β-Ga2O3, Mg-Zn pair (Mg_{Ga}–Zn_{Ga}), charge 0, spin 1, on the Ga site with 4 O at a mean 1.84 Å and the Ga site with 6 O at a mean 2.00 Å, about C1 symmetry, nucleus: O with 1 Ga at 1.89 Å, 1 Zn at 1.98 Å and 1 Mg at 2.07 Å, with the most spin by r²SCAN on HSE06 geometries (remark: the ground state is unsure) -> quadrupole coupling eQVzz/h of ¹⁷O -9.89 MHz, net spin on the atom (in its Voronoi cell) 0.701 electrons
monoclinic HfO2, S-Sn pair (S_{O}–Sn_{Hf}), charge -1, spin 1/2, on the O site with 3 Hf at a mean 2.08 Å, about C1 symmetry, nucleus: O with 3 Hf at 2.11 to 2.19 Å, 2.46 Å from the atom with the most spin by r²SCAN on HSE06 geometries (remark: this charge is never the stable one) -> quadrupole coupling eQVzz/h of ¹⁷O -0.71 MHz, net spin on the atom (in its Voronoi cell) 0.042 electrons
monoclinic ZrO2 [P21/c], Nb on Zr's site next to a vacancy of O, charge -2, spin 1/2, on the O site with 4 Zr at a mean 2.21 Å, about C1 symmetry, nucleus: O with 3 Zr at 2.04 to 2.17 Å, 3.55 Å from the atom with the most spin by DD-PBE0 on HSE06 geometries (remark: the sign means little, as η is near 1) -> quadrupole coupling eQVzz/h of ¹⁷O 0.77 MHz